DFT (PBEsol) gives rhombohedral La2PbSnO6 [#146] an elastic tensor component C33 of 80.74 GPa, an elastic tensor component C44 of 39.38 GPa, a Poisson's ratio (Voigt–Reuss–Hill average) of 0.341, a longitudinal acoustic velocity (polycrystalline average) of 4.444 km s⁻¹, a S-wave velocity of the polycrystalline material of 2.183 km s⁻¹ and a Debye temperature derived from elastic moduli of 289.5 K.
DFT (PBEsol) predicts that trigonal RbHgBiBr6 [#149] has an elastic tensor component C33 of 8.64 GPa, an elastic tensor component C44 of 4.31 GPa, a Poisson's ratio (Voigt–Reuss–Hill average) of 0.348, a longitudinal acoustic velocity (polycrystalline average) of 1.826 km s⁻¹, a S-wave velocity of the polycrystalline material of 0.883 km s⁻¹ and a Debye temperature derived from elastic moduli of 87.63 K.